First-principles data

beta-Si3N4 (space group P63/m), vacancy of N next to a vacancy of Si, on the N site with 3 Si neighbours at a mean 1.73 Å, net spin 1 μB at charge -2 and 0 μB at charge -3; DD-r²SCAN (remark: one charge is never the lowest (negative U); such values missed their lab check); relaxation energy (charge -2, from the geometry of charge -3) 0.86 eV; Huang Rhys factor (charge -2, from the geometry of charge -3) 13; effective phonon energy (charge -2, along the -2/-3 configuration coordinate) 58 meV; relaxation energy (charge -3, from the geometry of charge -2) 0.98 eV; Huang Rhys factor (charge -3, from the geometry of charge -2) 14; effective phonon energy (charge -3, along the -2/-3 configuration coordinate) 62 meV
monoclinic HfO2 (space group P21/c), C on O's site, on the O site with 3 Hf neighbours at a mean 2.08 Å, net spin 1 μB at charge +1 and 0 μB at charge 0, in a metastable form at charge 0; HISS (remark: it has rearranged away from the named sites; one charge is never the lowest (negative U); such values missed their lab check); relaxation energy (charge +1, from the geometry of charge 0) 1.61 eV; Huang Rhys factor (charge +1, from the geometry of charge 0) 69; effective phonon energy (charge +1, along the +1/0 configuration coordinate) 20 meV; relaxation energy (charge 0, from the geometry of charge +1) 1.43 eV; Huang Rhys factor (charge 0, from the geometry of charge +1) 44; effective phonon energy (charge 0, along the +1/0 configuration coordinate) 28 meV
w-aluminium nitride, vacant N site, spin magnetic moments of 0 and 1 μB in charge states -1 and -2, respectively; DFT-r2SCAN (remark: the spin is unsure; a lower electronic state was found; such values missed their lab check); relaxation energy (charge -1, from the geometry of charge -2) 1.01 eV; Huang Rhys factor (charge -1, from the geometry of charge -2) 24; effective phonon energy (charge -1, along the -1/-2 configuration coordinate) 37 meV; relaxation energy (charge -2, from the geometry of charge -1) 0.98 eV; Huang Rhys factor (charge -2, from the geometry of charge -1) 23; effective phonon energy (charge -2, along the -1/-2 configuration coordinate) 36 meV
cubic diamond (carbon), substitutional Cu, spin magnetic moments of 2 and 1 μB in charge states -1 and -2, respectively; DFT-r2SCAN (remark: such values missed their lab check); relaxation energy (charge -1, from the geometry of charge -2) 0.14 eV; Huang Rhys factor (charge -1, from the geometry of charge -2) 3.0; effective phonon energy (charge -1, along the -1/-2 configuration coordinate) 48 meV; relaxation energy (charge -2, from the geometry of charge -1) 0.13 eV; Huang Rhys factor (charge -2, from the geometry of charge -1) 2.7; effective phonon energy (charge -2, along the -1/-2 configuration coordinate) 49 meV